Computed values

Compound, Symmetry, Method, Result
BaPd₈P₄, I4/m, r2SCAN, plasma energy 3.27 eV; square root of the mean-square Fermi velocity 4.15 ×10⁵ m/s; resistivity–mean free path product (ρλ) 20.9 ×10⁻¹⁶ Ω m²; minimum plasma energy ħω_p 3.19 eV; ħω_p (max) 3.42 eV; ρλ product along the best axis 19.2 ×10⁻¹⁶ Ω m²
χ-phase Zr₅Re₂₄, -, r2SCAN, plasma energy 1.77 eV; square root of the mean-square Fermi velocity 1.55 ×10⁵ m/s; resistivity–mean free path product (ρλ) 26.2 ×10⁻¹⁶ Ω m²
LaPd₄CuGa₂, R3̄m, r2SCAN, plasma energy 4.70 eV; square root of the mean-square Fermi velocity 5.97 ×10⁵ m/s; resistivity–mean free path product (ρλ) 14.3 ×10⁻¹⁶ Ω m²; minimum plasma energy ħω_p 3.75 eV; ħω_p (max) 5.11 eV; ρλ product along the best axis 12.1 ×10⁻¹⁶ Ω m²
Mg₅In₆, C2/m, r2SCAN, plasma energy 6.62 eV; square root of the mean-square Fermi velocity 10.2 ×10⁵ m/s; resistivity–mean free path product (ρλ) 12.3 ×10⁻¹⁶ Ω m²; minimum plasma energy ħω_p 5.76 eV; ħω_p (max) 7.32 eV; ρλ product along the best axis 10.4 ×10⁻¹⁶ Ω m²
Ru₂MnGa, P4/mmm, r2SCAN, plasma energy 4.79 eV; square root of the mean-square Fermi velocity 4.38 ×10⁵ m/s; resistivity–mean free path product (ρλ) 10.0 ×10⁻¹⁶ Ω m²; minimum plasma energy ħω_p 4.57 eV; ħω_p (max) 5.18 eV; ρλ product along the best axis 8.77 ×10⁻¹⁶ Ω m²
Hf4In3, P6/mmm, r2SCAN, plasma energy 3.53 eV; square root of the mean-square Fermi velocity 6.10 ×10⁵ m/s; resistivity–mean free path product (ρλ) 25.2 ×10⁻¹⁶ Ω m²; minimum plasma energy ħω_p 2.57 eV; ħω_p (max) 4.93 eV; ρλ product along the best axis 13.0 ×10⁻¹⁶ Ω m²
Ca₆RhBi₂, P6̄2m, r²SCAN+rVV10, plasma energy 1.83 eV; square root of the mean-square Fermi velocity 3.90 ×10⁵ m/s; resistivity–mean free path product (ρλ) 63.1 ×10⁻¹⁶ Ω m²; minimum plasma energy ħω_p 0.97 eV; ħω_p (max) 2.85 eV; ρλ product along the best axis 27.5 ×10⁻¹⁶ Ω m²
Y₂ScMg, P4/mmm, r2SCAN, plasma energy 2.31 eV; square root of the mean-square Fermi velocity 2.60 ×10⁵ m/s; resistivity–mean free path product (ρλ) 25.7 ×10⁻¹⁶ Ω m²; minimum plasma energy ħω_p 2.06 eV; ħω_p (max) 2.43 eV; ρλ product along the best axis 23.4 ×10⁻¹⁶ Ω m²
Sr₂YZrO₆, P2₁/c, r2SCAN, plasma energy 0.81 eV; square root of the mean-square Fermi velocity 0.77 ×10⁵ m/s; resistivity–mean free path product (ρλ) 61.8 ×10⁻¹⁶ Ω m²; minimum plasma energy ħω_p 0.81 eV; ħω_p (max) 0.82 eV; ρλ product along the best axis 60.9 ×10⁻¹⁶ Ω m²
ScFe6Si6, P6/mmm, r2SCAN, plasma energy 2.06 eV; square root of the mean-square Fermi velocity 2.37 ×10⁵ m/s; resistivity–mean free path product (ρλ) 29.4 ×10⁻¹⁶ Ω m²; minimum plasma energy ħω_p 1.71 eV; ħω_p (max) 2.22 eV; ρλ product along the best axis 26.6 ×10⁻¹⁶ Ω m²
YTi5, P-62m, r2SCAN, plasma energy 2.09 eV; square root of the mean-square Fermi velocity 1.93 ×10⁵ m/s; resistivity–mean free path product (ρλ) 22.8 ×10⁻¹⁶ Ω m²; minimum plasma energy ħω_p 2.06 eV; ħω_p (max) 2.13 eV; ρλ product along the best axis 20.4 ×10⁻¹⁶ Ω m²
CaY₂Pd₃Al₃, Amm2, r2SCAN, plasma energy 3.96 eV; square root of the mean-square Fermi velocity 4.51 ×10⁵ m/s; resistivity–mean free path product (ρλ) 15.2 ×10⁻¹⁶ Ω m²; minimum plasma energy ħω_p 3.03 eV; ħω_p (max) 5.30 eV; ρλ product along the best axis 8.75 ×10⁻¹⁶ Ω m²
Ba₃Al₂Sn₄, C2/m, r2SCAN, plasma energy 0.72 eV; square root of the mean-square Fermi velocity 3.21 ×10⁵ m/s; resistivity–mean free path product (ρλ) 330 ×10⁻¹⁶ Ω m²; minimum plasma energy ħω_p 0.67 eV; ħω_p (max) 0.75 eV; ρλ product along the best axis 313 ×10⁻¹⁶ Ω m²
Cr₄Co₈Al₃Ge, R3̄m, r2SCAN, plasma energy 2.14 eV; square root of the mean-square Fermi velocity 2.14 ×10⁵ m/s; resistivity–mean free path product (ρλ) 24.0 ×10⁻¹⁶ Ω m²; minimum plasma energy ħω_p 2.07 eV; ħω_p (max) 2.18 eV; ρλ product along the best axis 23.3 ×10⁻¹⁶ Ω m²
La₃Ni₆Zn₅, Immm, r2SCAN, plasma energy 3.11 eV; square root of the mean-square Fermi velocity 3.24 ×10⁵ m/s; resistivity–mean free path product (ρλ) 17.6 ×10⁻¹⁶ Ω m²; minimum plasma energy ħω_p 2.37 eV; ħω_p (max) 4.00 eV; ρλ product along the best axis 10.7 ×10⁻¹⁶ Ω m²
NbH, Cccm, r2SCAN, plasma energy 5.68 eV; square root of the mean-square Fermi velocity 7.20 ×10⁵ m/s; resistivity–mean free path product (ρλ) 11.6 ×10⁻¹⁶ Ω m²; minimum plasma energy ħω_p 5.38 eV; ħω_p (max) 5.93 eV; ρλ product along the best axis 10.7 ×10⁻¹⁶ Ω m²
BaIn₂Sn, P2₁/m, r2SCAN, plasma energy 2.81 eV; square root of the mean-square Fermi velocity 5.11 ×10⁵ m/s; resistivity–mean free path product (ρλ) 35.9 ×10⁻¹⁶ Ω m²; minimum plasma energy ħω_p 1.64 eV; ħω_p (max) 3.27 eV; ρλ product along the best axis 27.3 ×10⁻¹⁶ Ω m²
RaAuAmSe3, Cmcm, r²SCAN+rVV10, plasma energy 1.43 eV; square root of the mean-square Fermi velocity 1.96 ×10⁵ m/s; resistivity–mean free path product (ρλ) 53.3 ×10⁻¹⁶ Ω m²; minimum plasma energy ħω_p 0.76 eV; ħω_p (max) 2.07 eV; ρλ product along the best axis 27.6 ×10⁻¹⁶ Ω m²
La₂CuAu₃Ge₄, P4̄m2, r2SCAN, plasma energy 4.15 eV; square root of the mean-square Fermi velocity 6.18 ×10⁵ m/s; resistivity–mean free path product (ρλ) 19.6 ×10⁻¹⁶ Ω m²; minimum plasma energy ħω_p 3.26 eV; ħω_p (max) 4.52 eV; ρλ product along the best axis 16.4 ×10⁻¹⁶ Ω m²
LaMg4Ag2, Cmmm, r2SCAN, plasma energy 5.47 eV; square root of the mean-square Fermi velocity 6.86 ×10⁵ m/s; resistivity–mean free path product (ρλ) 11.9 ×10⁻¹⁶ Ω m²; minimum plasma energy ħω_p 4.64 eV; ħω_p (max) 5.88 eV; ρλ product along the best axis 10.4 ×10⁻¹⁶ Ω m²
Ti₁₅TaO₃₂, P4̄m2, r²SCAN+U, plasma energy 1.45 eV; square root of the mean-square Fermi velocity 3.04 ×10⁵ m/s; resistivity–mean free path product (ρλ) 74.3 ×10⁻¹⁶ Ω m²; minimum plasma energy ħω_p 0.46 eV; ħω_p (max) 1.75 eV; ρλ product along the best axis 52.3 ×10⁻¹⁶ Ω m²
BaMgRuP, P4/nmm, r²SCAN+rVV10, plasma energy 3.76 eV; square root of the mean-square Fermi velocity 5.86 ×10⁵ m/s; resistivity–mean free path product (ρλ) 24.6 ×10⁻¹⁶ Ω m²; minimum plasma energy ħω_p 1.26 eV; ħω_p (max) 4.52 eV; ρλ product along the best axis 17.6 ×10⁻¹⁶ Ω m²
Sr2PtAg2, Cmcm, r2SCAN, plasma energy 4.00 eV; square root of the mean-square Fermi velocity 6.50 ×10⁵ m/s; resistivity–mean free path product (ρλ) 21.4 ×10⁻¹⁶ Ω m²; minimum plasma energy ħω_p 3.20 eV; ħω_p (max) 5.08 eV; ρλ product along the best axis 14.2 ×10⁻¹⁶ Ω m²
VMn4Ru, C2, r2SCAN, plasma energy 1.80 eV; square root of the mean-square Fermi velocity 1.33 ×10⁵ m/s; resistivity–mean free path product (ρλ) 21.7 ×10⁻¹⁶ Ω m²; minimum plasma energy ħω_p 1.63 eV; ħω_p (max) 2.03 eV; ρλ product along the best axis 18.6 ×10⁻¹⁶ Ω m²
Ba₃Zn₈, Immm, r2SCAN, plasma energy 3.62 eV; square root of the mean-square Fermi velocity 4.32 ×10⁵ m/s; resistivity–mean free path product (ρλ) 17.7 ×10⁻¹⁶ Ω m²; minimum plasma energy ħω_p 3.04 eV; ħω_p (max) 3.94 eV; ρλ product along the best axis 14.2 ×10⁻¹⁶ Ω m²
SrMg5In7, Imm2, r2SCAN, plasma energy 5.12 eV; square root of the mean-square Fermi velocity 8.49 ×10⁵ m/s; resistivity–mean free path product (ρλ) 16.7 ×10⁻¹⁶ Ω m²; minimum plasma energy ħω_p 4.92 eV; ħω_p (max) 5.35 eV; ρλ product along the best axis 15.3 ×10⁻¹⁶ Ω m²
CaAu₄Zn, Cmcm, r2SCAN, plasma energy 5.69 eV; square root of the mean-square Fermi velocity 8.58 ×10⁵ m/s; resistivity–mean free path product (ρλ) 13.8 ×10⁻¹⁶ Ω m²; minimum plasma energy ħω_p 5.34 eV; ħω_p (max) 6.09 eV; ρλ product along the best axis 12.2 ×10⁻¹⁶ Ω m²
MgTiPt₄Zn₂, P4/mmm, r2SCAN, plasma energy 5.19 eV; square root of the mean-square Fermi velocity 6.68 ×10⁵ m/s; resistivity–mean free path product (ρλ) 12.7 ×10⁻¹⁶ Ω m²; minimum plasma energy ħω_p 1.91 eV; ħω_p (max) 6.21 eV; ρλ product along the best axis 9.07 ×10⁻¹⁶ Ω m²
IrPdSb, P2₁/m, r2SCAN, plasma energy 3.05 eV; square root of the mean-square Fermi velocity 5.68 ×10⁵ m/s; resistivity–mean free path product (ρλ) 31.1 ×10⁻¹⁶ Ω m²; minimum plasma energy ħω_p 2.89 eV; ħω_p (max) 3.22 eV; ρλ product along the best axis 28.2 ×10⁻¹⁶ Ω m²
Sc4Rh3Ir, I4/mmm, r2SCAN, plasma energy 3.91 eV; square root of the mean-square Fermi velocity 5.77 ×10⁵ m/s; resistivity–mean free path product (ρλ) 20.1 ×10⁻¹⁶ Ω m²; minimum plasma energy ħω_p 3.90 eV; ħω_p (max) 3.92 eV; ρλ product along the best axis 19.7 ×10⁻¹⁶ Ω m²
La₆PdZn₂, P6̄2m, r2SCAN, plasma energy 2.35 eV; square root of the mean-square Fermi velocity 2.55 ×10⁵ m/s; resistivity–mean free path product (ρλ) 24.8 ×10⁻¹⁶ Ω m²; minimum plasma energy ħω_p 2.00 eV; ħω_p (max) 2.94 eV; ρλ product along the best axis 15.6 ×10⁻¹⁶ Ω m²
Rh₂AgSi, P4/mmm, r2SCAN, plasma energy 5.54 eV; square root of the mean-square Fermi velocity 5.95 ×10⁵ m/s; resistivity–mean free path product (ρλ) 10.8 ×10⁻¹⁶ Ω m²; minimum plasma energy ħω_p 4.51 eV; ħω_p (max) 5.99 eV; ρλ product along the best axis 9.25 ×10⁻¹⁶ Ω m²